Calculated properties

Calculations on Rb₂Pb₂Si₂O₇ [P3̄m1, no. 164] with r2SCAN shifted to the HSE06 gap yield a refractive index at 589 nm (across c) of 1.92 and a refractive index at 589 nm (along c) of 1.85. With r2SCAN, we obtain for Ca₂ZrF₈ [I4̄2m, no. 121] a gap slope with pressure of 40.6 meV/GPa, a calculated gap slope with log volume of -3.68 eV, a calculated least direct gap slope with log volume of -3.68 eV and a hydrostatic bulk modulus of 90.7 GPa.